DFT results

r2SCAN+rVV10 gives the (11-20) GaS surface (R3m) a surface energy of 0.97 J/m².
r²SCAN gives the (111) surface of Li2HfPt2Au (P4/mmm) a surface energy of 1.35 J/m².
PBEsol predicts that the (101) ScGeO surface (P4/nmm) has a surface energy of 0.91 J/m².
r²SCAN gives the (01-12) ZrBeN2 surface (P3m1) a surface energy of 1.30 J/m².
r²SCAN gives the (20-21) surface of ZrTi3 (P6/mmm) a surface energy of 1.85 J/m².
r2SCAN+rVV10 predicts that the (112) SnNi2Sc2Te surface (P-4m2) (no spin) has a surface energy of 1.65 J/m².
r²SCAN predicts that the (100) BePt5Rh2TiSi surface (I4mm) has a surface energy of 2.26 J/m².
r2SCAN+rVV10 predicts that the (210) ordered In0.25Al0.75As surface (Pmn21) has a surface energy of 0.80 J/m².
r²SCAN predicts that the (001) surface of Ca4MnGe (P4/nmm) has a surface energy of 0.44 J/m².
r2SCAN+rVV10 gives the (130) Bi2CdSr2 surface (Cmc21) a surface energy of 0.63 J/m².
r²SCAN gives the (11-21) surface of DyGaSn (P63/mmc) a surface energy of 0.63 J/m².
r2SCAN+U gives the (012) surface of Ca3WO6 (Pc) (remark: may be polar) a surface energy of 1.17 J/m².
r²SCAN gives the (11-22) Sn2Mg6Sr3Si3 surface (P63/m) (remark: perhaps lowered by a distortion) a surface energy of 0.75 J/m².
r²SCAN gives the (10-12) TaLuB4 surface (P6/mmm) a surface energy of 2.74 J/m².
r²SCAN gives the (221) CdCu2GeSeS3 surface (Cm) a surface energy of 0.51 J/m².
r²SCAN gives the (310) surface of ZrNb9 (P4/m) a surface energy of 2.13 J/m².
r²SCAN gives the (12-2) surface of Ca6Ta7N14 (P-1) a surface energy of 0.96 J/m².
r2SCAN+rVV10 gives the (10-2) SbTe5 surface (P2/m) a surface energy of 0.32 J/m².
r²SCAN predicts that the (110) surface of Mg4B6O12S (I-43m) (remark: may be polar) has a surface energy of 1.74 J/m².
r2SCAN+rVV10 gives the (001) ordered NbI2.5Br0.5 surface (Pmmn) a surface energy of 0.14 J/m².
r2SCAN+U predicts that the (111) AuCu3O2 surface (I4132) has a surface energy of 0.74 J/m².
r²SCAN predicts that the (010) surface of ScNi2B2C (Cmcm) (no spin) has a surface energy of 1.80 J/m².
r2SCAN+rVV10 gives the (100) ordered Cd0.875Zn0.125Te surface (F-43m) a surface energy of 0.45 J/m².
r²SCAN predicts that the (100) SnSc2S4 surface (Pnma) has a surface energy of 0.33 J/m².
r²SCAN gives the (001) surface of tetragonal PbTiO3 (P4mm) (remark: may be polar) a surface energy of 2.24 J/m².
r2SCAN+rVV10 gives the (103) Ti2HfO6 surface (I41/amd) a surface energy of 0.89 J/m².
r²SCAN gives the (112) TaSmCa2O6 surface (P21) a surface energy of 1.32 J/m².
r²SCAN predicts that the (10-12) surface of Sc4ZrP5 (P63/mmc) has a surface energy of 2.15 J/m².
r²SCAN predicts that the (100) BeH2 surface (I-42d) has a surface energy of 0.40 J/m².
r2SCAN+rVV10 gives the (100) Zn2HgAsI3 surface (Pmm2) a surface energy of 0.28 J/m².
r2SCAN+rVV10 predicts that the (001) surface of VReS4 (Pnma) has a surface energy of 0.18 J/m².
r2SCAN+rVV10 predicts that the (10-13) Bi2AsTe2SI3 surface (P3m1) (remark: perhaps lowered by a distortion) has a surface energy of 0.38 J/m².